Al/Nb-codoped HfO2 in the antipolar Pbca phase, 12.5 cation% Al and 12.5 cation% Nb, 0 GPa, Hf24Al4Nb4O64 quasirandom supercell, single configuration / HSE06 on r2SCAN+rVV10 geometries (remark: not checked against measurements) / theoretical bandgap energy (counting any defect levels): 4.39 eV
Ge atom dissolved interstitially in amorphous InGaZnO4, charge state +4, averaged over the lowest-energy site in each cell / DFT (r2SCAN) (remark: a learned potential made the glass) / Bader charge of Ge: 2.50 e / net spin moment: 0 μ_B
clean 2×1-reconstructed Si(001) with two top layers of Ge, reaction BH3(g) → BH2* + H* (dissociative adsorption) at the two atoms of one dimer (bare Ge and bare Ge), A = 2.36 nm² per surface cell / r2SCAN+rVV10 / ZPE correction to the activation barrier, relative to the adsorbed state: -0.05 eV / zero-point energy correction to the transition-state energy relative to the separated reactants: 0.04 eV / zero-point vibrational energy (ZPVE) correction to the adsorption energy of the reactant before it reacts: 0.09 eV / zero-point energy correction to the reaction energy from the separated reactants to the product: 0.06 eV
a single Cu adatom on Cu(111) with Ru in a quarter of its top layer / transition-state theory on PBEsol (remark: not checked against measurements; the added element's arrangement is assumed; only a scale, as the barrier is under 3 kT) / single-path hopping rate in the most favorable direction at 400 °C: 2.2e+11 s⁻¹
amorphous In-Ga-Zn-O (In:Ga:Zn = 1:1:2), Zn atom (bonded to 4 O at 1.84 to 2.05 Å), quenched sample no. 4, free of defects / HSE06 on r2SCAN geometries (remark: such values missed their lab check; a learned potential made the glass) / ⁶⁷Zn NQCC (C_Q): -30.7 MHz
SiO2/Si3N4, N atom (bonded to 1 H at 1.01 Å and 2 Si at 1.67 to 1.68 Å; 6.7 Å into the amorphous Si3N4 from the interface) in a stack / HSE06 ΔSCF (remark: atoms' shifts narrowly missed their lab check; one small model of the interface) / ΔBE(N 1s) vs. the amorphous Si3N4 interior mean: -0.02 eV
AlN in the wurtzite structure with 25% Mg and 25% Zr cation substitution and sequential dopant filling of adjacent basal planes, supercell of Al24Mg12Zr12N48, σ_ij = 0 for all components / DFT (r2SCAN) / static dielectric constant perpendicular to c at fixed strain: 10.23 / static dielectric constant along c at fixed strain: 11.23
GaAl7N8 (space group Cm), Ni on Al's site, an ordered alloy, on the 2a site with 4 N neighbours at a mean 1.90 Å / hybrid DFT (HSE06) / nearest-neighbour distance d_NN of Ni (neighbour: N), charge +1: 1.88 Å / off-center displacement of Ni (charge state +1): 0.03 Å / nearest-neighbour distance d_NN of Ni (neighbour: N), charge 0: 1.93 Å / off-center displacement of Ni (charge state 0): 0.00 Å / nearest-neighbour distance d_NN of Ni (neighbour: N), charge -1: 2.01 Å / off-center displacement of Ni (charge state -1): 0.04 Å
(100) HfF4 with one additional HfF4 unit, reaction Hf(acac)4* → Hf(acac)4(g) at the added Hf atom (originally bonded to 6 F), surface area of 1.52 nm² per cell / RPBE//r2SCAN+rVV10 (remark: not checked against measurements; a state may be metastable; crowded by its periodic images) / energy required for desorption of the etch product: -0.62 eV
wurtzite GaN containing 4.17 at.% gadolinium relative to total cations, 0 GPa, Ga46Gd2N48 quasirandom supercell, single configuration, one polar domain / DFT-LDA (remark: the same calculation in r2SCAN+rVV10 missed its lab check) / 33 component of the piezoelectric strain tensor d: 3.4 pm/V / 31 component of the piezoelectric strain tensor d: -1.8 pm/V / 15 component of the piezoelectric strain tensor d: -3.8 pm/V / clamped-film piezoelectric coefficient d33,f along c: 2.42 pm/V
orthorhombic TiSi (space group Pnma, no. 62), freestanding 0.18-nm-thick (010)-oriented thin film, 1-atom-thick layer / RPBE on rescaled r2SCAN geometries (remark: not checked against measurements; partly reconstructed from the ideal cut) / energy ΔE above the bulk crystalline phase (T = 0 K): 2.002 eV/atom / (E − E_bulk)/A at 0 K (A the nominal surface area): 1.93 J/m²
clean (0001) facet of Ru, reaction [C6H5N]H* + Ru(dmpd)2 → [C6H5N]Ru(dmpd)* + Hdmpd (Ru(dmpd)2 = bis(2,4-dimethylpentadienyl)ruthenium) at a full inhibitor layer of aniline (bound by aniline → C6H6N* + ½ H2; 1.9 per nm²), A = 1.57 nm² per cell / rev-vdW-DF2//r2SCAN+rVV10 (remark: not checked against measurements; a spectator ligand has slipped on or left its metal) / ΔE‡ relative to the separated reactants: 1.54 eV / activation barrier from the adsorbed state: 2.45 eV / overall reaction energy, separated reactants to separated products: -0.38 eV
clean (110) facet of Mo, reaction [C4H9O3P]H* + MoCl5 → [C4H9O3P]MoCl4* + HCl at a full inhibitor layer of butylphosphonic acid (bound by BuPO3H2 → PC4H10O3* + ½ H2; 5.9 per nm²), less one molecule per cell,, 10 Pa gas pressure, 1.54 nm² cell / transition-state theory on r2SCAN+rVV10 (remark: not checked against measurements; each molecule is taken to wait as the bound ion; from a constrained structure, not a true saddle; the adsorbed precursor is ionized, so this holds only at about one per cell; the reference layer relaxed to a lower form; with estimated vibrations) / log10 of the prefactor of the reaction from the adsorbed state in s⁻¹ at 400 °C: 12.0 / log10[k(400 °C)/s⁻¹] for the adsorbed precursor state reacting: -6.8
Ge–F bond cleavage in [GeF4–F]⁻ via acid hydrolysis with aqueous H3O⁺, associative pathway, 3 additional explicit waters, etchant concentration 1 mol/L / LC-ωPBE-D3(BJ)/SMD//B3LYP-D4 (remark: this method missed its lab check) / ΔG‡(25 °C, largest rise from reactants or any earlier minimum): 63.0 kJ mol⁻¹ / log₁₀(k_TST/s⁻¹) per bond (25 °C, [etchant] = 1 M): 1.8
cassiterite (SnO2), Ga-on-Sn substitution (Ga_Sn), charge -1, atom: Sn with 6 O at 2.05 to 2.09 Å, 3.1 Å from the defect / r2SCAN ΔSCF (remark: such values missed their lab check, which had only other elements) / binding-energy shift of the Sn 3d photoemission peak from its position in the defect-free material: -0.44 eV / initial-state term of ΔE_B(Sn 3d) (defective minus perfect crystal): -0.44 eV / final-state contribution to the Sn 3d core-level shift relative to the perfect crystal: 0.00 eV
monoclinic InGaZnO4 (space group P2/m, no. 10), F-on-O substitution (F_O), Ga and Zn ordered in rows, charge +1, on the O site with 1 Zn at 1.98 Å and 3 In at 2.15 to 2.17 Å, atom: O with 1 Zn at 2.02 Å and 3 In at 2.13 to 2.19 Å, 2.8 Å from the defect / PBEsol ΔSCF on r2SCAN geometries (remark: such values missed their lab check) / O 1s core-level shift relative to the same site in the perfect crystal: 0.56 eV / O 1s core-level binding energy shift relative to the average over O sites in the perfect crystal: 0.32 eV
Br + Ir system (two neutral atoms in free space), lowest electronic state found, relative to the separated-atom limit / scalar-relativistic LDA (remark: not checked against measurements; lacks spin-orbit coupling, which matters here) / energy relative to the separated atoms at R = 1.8 Å: -0.907 eV / energy relative to the separated atoms at R = 2 Å: -3.685 eV / energy relative to the separated atoms at R = 2.2 Å: -4.291 eV
methylated a-SiO2 slab modeling SiOCH, bearing 2.8 Si-CH3 groups and 1.4 OH groups per nm², reaction O-H* + SiMe2(nBu)(NMe2) → O-SiMe2(nBu)* + HNMe2 (SiMe2(nBu)(NMe2) = butyl(dimethylamino)dimethylsilane), A = 1.45 nm² per cell / r2SCAN+rVV10 (remark: one patch of a glass that a learned potential made; the slab may have a lower form) / Bader charge on the reacting O atom in the transition state: -1.60 e / Bader charge on the reacting H atom in the transition state: 0.48 e / Bader charge on the reacting Si atom in the transition state: 2.96 e / Bader charge on the reacting N atom in the transition state: -1.33 e
a-Al2O3 slab with 7.2 surface OH per nm², 1,2-ethanedithiol adsorbed, 10 Pa gas pressure, 1.11 nm² cell / transition-state theory on HSE06-D3(BJ)//r2SCAN+rVV10 (remark: not checked against measurements; one patch of a glass that a learned potential made; the slab has a lower form) / log10(equilibrium coverage) of the molecularly adsorbed species at 250 °C, as a fraction of sites and with reactions neglected: -4.0
gaseous PdCp⁺, cation of: (cyclopentadienyl)palladium / ωB97M-V//ωB97X-D3(BJ) / multiplicity of the most stable spin state: 3
ferroelectric orthorhombic HfO2, C-on-O substitution (C_O), charge +3, spin 1/2, on the O site with 4 Hf at a mean 2.18 Å, about C1 symmetry, nucleus: Hf with 6 O at 2.05 to 2.18 Å and 1 C at 2.35 Å, 2.35 Å from the atom with the most spin / DD-PBE0 on HSE06 geometries (remark: the electron may be partly the host's own) / ∫(ρ↑ − ρ↓) dV over the atom's Voronoi cell: 0.056 electrons
substitutional N at the O site in a-InGaZnO with In:Ga:Zn = 3:1:2, O site, d(O–In) = 2.10, 2.18, 2.21, 2.27 Å in the pristine structure / HSE06 (relaxed in HSE06) (remark: a learned potential made the glass; not checked against measurements, and a related check on crystals missed; one site in one model; includes a lasting rearrangement of the glass) / effective correlation energy U: -0.37 eV
hydrogen-containing amorphous carbon (36 at.% H, cell formula C96H54), one H2O molecule / r2SCAN+rVV10 (remark: not checked against measurements; the glass is a bond-switching model; for the intact gas, which may also react with the glass) / median permeation activation energy E_P (5 cells, maximum along the most favorable pathway through the glass, measured from the free gas): 0.95 eV / permeation barrier including zero-point energy, from the gas phase to the top of the easiest path through the glass (median over 5 cells): 1.03 eV / 5-cell median of the bottleneck energy on the easiest diffusion path through the glass, relative to the most stable site: 1.41 eV / ZPE-corrected diffusion barrier (highest point on the lowest-barrier path through the glass, relative to the most stable site, median of 5 cells): 1.43 eV
Hf(NEtMe)4 adsorbed on W(110), with half a layer of O in threefold hollows (2×1), not dissociated, surface concentration 0.59E14 cm-2 / r2SCAN+rVV10 (remark: partly dissociated, with a bond stretched by over 18%; at best metastable, as a reacted form is lower in r2SCAN+rVV10) / minimum N-W distance between adsorbate N and surface W: 2.35 Å / minimum Hf-O distance between adsorbate Hf and surface O: 2.21 Å / largest Hf-N bond length change upon adsorption: 0.394 Å / largest C-N bond length change upon adsorption: 0.057 Å / largest C-H bond length change upon adsorption: -0.013 Å